First-principles data

Crystal; Case; Functional; Remark; Result
pristine monoclinic ZrO2(001); "etch step *Zr + *OH + HF(g) → *Zr-F + H2O(g) (HF turning OH into H2O; once the site has reacted with 1 HF), 1.07 nm² supercell"; r2SCAN+rVV10; the surface is metastable, as it has a lower form; "Zr-F distance at the transition state (a bond that the reaction forms) 2.19 Å; O-H distance at the transition state (a bond that the reaction forms) 1.26 Å; F-H distance at the transition state (a bond that the reaction breaks) 1.12 Å; O-Zr distance at the transition state (a bond that the reaction breaks, shorter of two) 2.31 Å; O-Zr distance at the transition state (a bond that the reaction breaks, longer of two) 2.32 Å; lower bound on the transition state's imaginary frequency 458 cm-1"
(101)-oriented α-cristobalite SiO2 with 4.9 single surface silanol groups per square nanometer; "etch step (*O)3Zr(OH) + HF(g) + H2O(g) → (*O)3ZrF + H2O(g) + H2O(g) (HF replacing OH, with H2O as the proton's relay; Zr in place of the reacting Si atom), cell area 1.63 nm²"; r2SCAN+rVV10; "the saddle covers only a later part of the step; the saddle may be that of another motion"; "Zr-F distance at the transition state (a bond that the reaction forms) 1.95 Å; O-H distance at the transition state (a bond that the reaction forms, shorter of two) 0.97 Å; O-H distance at the transition state (a bond that the reaction forms, longer of two) 0.98 Å; F-H distance at the transition state (a bond that the reaction breaks) 1.85 Å; O-H distance at the transition state (a bond that the reaction breaks) 1.77 Å; Zr-O distance at the transition state (a bond that the reaction breaks) 3.65 Å"